Formula; Space group; Theory; Hole conductivity effective mass (directional harmonic mean) [m₀]
NbO5SSnTa; Cm; DFT (PBEsol); 0.714